Simulation summary

Formula	Space group	System	Method	Remark	Surface energy per unit area [J/m2]
(1 0 0)-oriented tetragonal IrCu3 surface	P4/nmm	6.7 Å film	PET-OMat-S (machine-learned potential)	-	1.98
Fe5Zn	Cmmm	(010) surface, 17.8 Å film	MACE-MPA-0 (machine-learned potential)	-	2.47
(11-20)-oriented hexagonal LaHfGe3 surface	P63/mmc	9.6 Å film	HSE06 hybrid DFT	doubtful: it includes the strain energy of another functional's geometry	1.35
(1 1 0)-oriented tetragonal Sc2AgGa surface	P4/mmm	11.7 Å film	DFT-LDA	doubtful: it includes the strain energy of another functional's geometry	1.43
(1 1 0)-oriented monoclinic Sr2V2O7 surface	C2/m	5.9 Å film	CHGNet 0.3.0 (machine-learned potential)	-	0.45
Fe4ZnGa	C2/m	(100) surface, 14.0 Å film	GGA-PBEsol	-	2.72
(11-20)-oriented trigonal CoAl surface	P3m1	5.3 Å film	HSE03	doubtful: it includes the strain energy of another functional's geometry	1.54
La5Ir2	C2/c	(001) surface, 3.6 Å film	MACE-MPA-0 (machine-learned potential)	doubtful	0.73
(1 0 1)-oriented tetragonal NbSn2 surface	I4/mcm	8.6 Å film	HSEsol	doubtful: it includes the strain energy of another functional's geometry	1.21
Ti5Co	P63/mmc	(10-10) surface, 14.1 Å film	r2SCAN meta-GGA	-	1.84
(10-10)-oriented hexagonal BaTlSb surface	P63mc	16.7 Å film	HISS	doubtful: it includes the strain energy of another functional's geometry	0.67
(0 0 1)-oriented tetragonal CaCo4In6 surface	I-42m	9.5 Å film	r2SCAN meta-GGA	-	1.23
(0001)-oriented hexagonal ZrCu3 surface	P63/mmc	4.2 Å film	SevenNet-l3i5 (machine-learned potential)	-	1.46
(1 1 0)-oriented tetragonal La4AgIn surface	P4/mmm	5.5 Å film	HSEsol	doubtful: it includes the strain energy of another functional's geometry	0.74
TaTi2O6	P42/mnm	(001) surface, 4.5 Å film	r2SCAN+D3(BJ)-ATM	-	1.85
(0 0 1)-oriented orthorhombic YAgSe2 surface	P212121	6.8 Å film	r2SCAN+rVV10+SOC	doubtful: it includes the strain energy of another functional's geometry	0.63
CuZn2Al	Pmmn	(100) surface, 4.3 Å film	r2SCAN+rVV10	-	0.92
(1 1 0)-oriented orthorhombic BaScAgS2Se surface	Cmcm	3.8 Å film	vdW-DF-C09	doubtful: it includes the strain energy of another functional's geometry	0.88
(11-20)-oriented rhombohedral MgCd2Hg2Te5 surface	R3m	4.6 Å film	DFT-LDA	doubtful: it includes the strain energy of another functional's geometry	0.36
(0 0 1)-oriented cubic Ni4CuSe8 surface	F-43m	14.8 Å film	r2SCAN meta-GGA	-	0.33
(10-10)-oriented trigonal Sr2CaO3 surface	P-3m1	12.3 Å film	r2SCAN meta-GGA	-	1.70
(10-11)-oriented rhombohedral Ir2Cu3 surface	R-3m	4.6 Å film	r2SCAN meta-GGA	-	2.32
(0 1 0)-oriented orthorhombic LaIrAl surface	Pnma	6.4 Å film	PET-OMAD-S (machine-learned potential)	-	1.24
(10-10)-oriented trigonal LiYCu2P2 surface	P-3m1	6.8 Å film	r2SCAN+rVV10	-	1.80
(11-20)-oriented rhombohedral Mg2Cd3STe4 surface	R3m	8.9 Å film	HSE06 hybrid DFT	-	0.23
(10-11)-oriented rhombohedral Ir4Ni surface	R-3m	9.3 Å film	r2SCAN+rVV10	-	3.44
(0 1 0)-oriented monoclinic Cs2HfCl4Br2 surface	C2/m	14.7 Å film	r2SCAN meta-GGA	-	0.18
(0 0 1)-oriented monoclinic Ta10Nb surface	C2/m	14.2 Å film	HSE12s	doubtful: it includes the strain energy of another functional's geometry	2.84
(1 0 1)-oriented tetragonal Ca2Ag surface	I4/mcm	12.2 Å film	PET-OMAD-S (machine-learned potential)	-	0.53
(0 1 0)-oriented monoclinic NiCo2Se4 surface	C2/m	7.1 Å film	DFT-LDA	doubtful: it includes the strain energy of another functional's geometry	0.98
Mg2SeTe	R3m	(11-20) surface, 19.7 Å film	revTPSS	doubtful: it includes the strain energy of another functional's geometry	0.35
(1 0 0)-oriented monoclinic Ti4Nb2CN5 surface	C2/m	13.6 Å film	r2SCAN meta-GGA	-	2.69